Q: What does DFT (r2SCAN) give for Nb hopping between interstitial positions in MoSi₂ (molybdenum disilicide) (space group I4/mmm, no. 139) (remark: not checked against measurements; may not be converged with the cell's size)?
A: The transition-state solution energy of Nb, highest saddle, vs. elemental bulk Nb is 8.77 eV.